Calculated properties

HSE gives CuKSe in Cmcm (same cell size and shape as KCuS) a calculated electronic band gap of 2.69 eV.
SCAN+rVV10 gives K3InNb2O8 in P-3m1 a ΔH_f of -2.53 eV per atom.